First-principles data

Crystal & Symmetry & Method & Remark & Enthalpy of formation [eV per atom] \\
\hline
hexagonal C2InNb4S & P-6m2, No. 187 & r2SCAN meta-GGA & - & -0.77 \\
cubic In2Mg6N & Fm-3m, No. 225 & r2SCAN+SOC & - & -0.31 \\
monoclinic S3SeSn2Zn2 & Cm, No. 8 & SevenNet-l3i5 (machine-learned potential) & - & -0.52 \\
tetragonal AgAlCuZn & P4mm, No. 99 & HSE06 hybrid DFT & doubtful: it includes the strain energy of another functional's geometry & -0.10 \\
tetragonal N4NbTi2Zr & P4/mmm, No. 123 & HSE06 hybrid DFT & doubtful: it includes the strain energy of another functional's geometry & -1.59 \\
hexagonal GaHf2O & P63/mmc, No. 194 & LAK & - & -1.38 \\
hexagonal AlNiSc & P63/mmc, No. 194 & PET-OMat-S (machine-learned potential) & - & -0.56 \\
trigonal C2Ti3 & P-3m1, No. 164 & HSE06 hybrid DFT & - & -0.89 \\